non-crystalline Ni36Al54N10, melted and then quenched by PBEsol (remark: a learned potential made the glass) → shortest distance from N to the nearest N 2.64 Å, shortest distance from N to the nearest Ni 1.95 Å, shortest distance from N to the nearest Al 1.81 Å, shortest distance from Ni to the nearest Ni 2.32 Å, shortest distance from Ni to the nearest Al 2.21 Å, shortest distance from Al to the nearest Al 2.46 Å